Calculated properties

gallium arsenide [F-43m, #216], glide on (110) with slip vector 1/2[1-10]
functional: DFT (r2SCAN)
Burgers vector magnitude of the slip: 4.008 Å

BeTe [F-43m], slip by 1/2[1-10] on (111), in the glide set
functional: DFT (r2SCAN)
Burgers vector magnitude of the slip: 4.001 Å

ZnO [P63mc], slip by 1/3[-12-10] on (10-10), between atomic planes 1.87 Å apart, with 10×10²⁰ free electrons per cm³
functional: DFT (r2SCAN)
Burgers vector magnitude of the slip: 3.236 Å

indium arsenide [F-43m, #216], glide on (111) with slip vector 1/6[11-2], cut through the narrowly spaced double layer, i.e. the glide set
functional: DFT (r2SCAN)
Burgers vector magnitude of the slip: 2.494 Å

silicon carbide [P63mc, #186], glide on (0001) with slip vector 1/3[-1100], 4H crystal, shear across the narrowly spaced glide-set layers
functional: DFT (r2SCAN)
Burgers vector magnitude of the slip: 1.777 Å

cobalt disilicide [Fm-3m, #225], slip along [100] on the (001) plane, interplanar spacing at the slip plane 1.36 Å, 2% biaxial compressive strain in the slip plane
functional: DFT (r2SCAN)
Burgers vector magnitude of the slip: 5.209 Å

hafnium disilicide [Cmcm, #63], slip along [10-1] on the (010) plane, interplanar spacing at the slip plane 1.55 Å, lattice parameters c < a < b
functional: DFT (r2SCAN)
Burgers vector magnitude of the slip: 5.160 Å

TiB2 [P6/mmm], slip by 1/3[2-1-10] on (01-11), between atomic planes 1.35 Å apart
functional: DFT (r2SCAN)
Burgers vector magnitude of the slip: 3.025 Å

aluminum nitride [P63mc, #186], glide on (10-10) with slip vector 1/3[-12-10], p-type with p = 10×10²⁰ /cm³, glide between planes spaced 1.79 Å
functional: DFT (r2SCAN)
Burgers vector magnitude of the slip: 3.107 Å

niobium phosphide [I41md, #109], slip along [100] on the (010) plane, slip between atomic layers separated by 1.67 Å
functional: DFT (r2SCAN)
Burgers vector magnitude of the slip: 3.340 Å

TiPt3 [Pm-3m, #221], glide on (001) with slip vector 1/2[110], slip between atomic layers separated by 1.96 Å
functional: DFT (r2SCAN)
Burgers vector magnitude of the slip: 2.773 Å

boron nitride [P63mc, #186], glide on (0001) with slip vector 1/3[2-1-10], cut between bilayers, i.e. shuffle set
functional: DFT (r2SCAN)
Burgers vector magnitude of the slip: 2.544 Å

tungsten carbide [P-6m2, #187], glide on (0001) with slip vector 1/3[11-20]
functional: DFT (r2SCAN)
Burgers vector magnitude of the slip: 2.913 Å

GaRu [Pm-3m, #221], slip along [001] on the (100) plane
functional: DFT (r2SCAN)
Burgers vector magnitude of the slip: 2.999 Å

C [Fd-3m], slip by 1/2[1-10] on (111), in the glide set
functional: DFT (r2SCAN)
Burgers vector magnitude of the slip: 2.517 Å

silicon [P63/mmc, #194], glide on (10-10) with slip vector 1/3[-12-10], short-spacing cut, adjacent atomic layers separated by 1.11 Å
functional: DFT (r2SCAN)
Burgers vector magnitude of the slip: 3.832 Å